First-principles data

splitting of an adsorbed H2 molecule into 2 H adatoms on F-precovered Ru(0001), F coverage 11.8 nm⁻², A = 1.02 nm² by harmonic transition-state theory on RPBE//rev-vdW-DF2 -> log10(kf/s⁻¹) at 200 °C 0.2, log10(kf/s⁻¹) at 300 °C 1.9, log10(kf/s⁻¹) at 400 °C 3.0, 300 °C reverse rate constant per site at unit coverages, log10(k/s⁻¹) 5.1, common logarithm of the reaction probability per surface collision from the gas phase at 300 °C, layer blocking not included -10.7
reaction Rh(MeCp)(chd)* + O* → Rh(cyclo[CH2CHCHCHCHCH])(MeCp)* + OH* on Rh(111) precovered with 7.6 O per nm², 1.57 nm² cell, chd: 1,3-cyclohexadiene by harmonic transition-state theory on optB88-vdW//rev-vdW-DF2 (remark: the same calculation in rev-vdW-DF2 missed its lab check on clean surfaces' barriers; includes a transfer of charge that depends on the cell, and is probably overstated; the layer has a lower arrangement that the search missed; the layer rearranges into a higher form than its reference, and a lower one may exist; the search may have missed a lower arrangement of the layer; may be too fast, as any rise to the separated fragments isn't counted) -> log₁₀(k1/s⁻¹), forward step, per site with θ = 1 for each adsorbed reactant, T = 200 °C 7.0, log₁₀(k1/s⁻¹), forward step, per site with θ = 1 for each adsorbed reactant, T = 300 °C 8.0, log₁₀(k1/s⁻¹), forward step, per site with θ = 1 for each adsorbed reactant, T = 400 °C 8.7
reaction IrCp(CO)2* → IrCp(CO)* + CO* on Ir(111) precovered with 7.4 O per nm², A = 1.61 nm² by harmonic transition-state theory on RPBE//rev-vdW-DF2 (remark: may be too fast, as any rise to the separated fragments isn't counted) -> log10(kf/s⁻¹) at 200 °C 11.8, log10(kf/s⁻¹) at 300 °C 11.9, log10(kf/s⁻¹) at 400 °C 12.0, common logarithm of the reaction probability per surface collision from the gas phase at 300 °C, layer blocking not included -5.2
reaction Mo(CH2CHCH2)Cp(CO)2* → Mo(cyclo[CCHCHCHCH])(CH2CHCH2)(CO)2* + H* on Mo(321) precovered with 1.8 CH2CHCH2 per nm², A = 1.67 nm² by harmonic transition-state theory on r2SCAN+rVV10//rev-vdW-DF2 (remark: the same calculation in rev-vdW-DF2 missed its lab check on clean surfaces' barriers; the layer rearranges into a higher form than its reference, and a lower one may exist; an adsorbate's ring lies on the surface, and has nearly left its metal; the search may have missed a lower arrangement of the layer; may be too fast, as any rise to the separated fragments isn't counted) -> log10(kf/s⁻¹) at 200 °C 4.4, log10(kf/s⁻¹) at 300 °C 5.9, log10(kf/s⁻¹) at 400 °C 7.0
decomposition of chemisorbed or physisorbed SiCl3F to surface-bound SiCl3 and F on Co/Si-terminated CoSi2(110) by harmonic transition-state theory on optB88-vdW//rev-vdW-DF2 (remark: the same calculation in rev-vdW-DF2 missed its lab check on barriers; the path may rise further; only an estimate, as no saddle converged) -> log10(kf/s⁻¹) at 200 °C 4.3, log10(kf/s⁻¹) at 300 °C 5.7, log10(kf/s⁻¹) at 400 °C 6.6, 300 °C reverse rate constant per site at unit coverages, log10(k/s⁻¹) 0.9, log10 of the reaction probability per incident gas molecule at 300 °C -6.3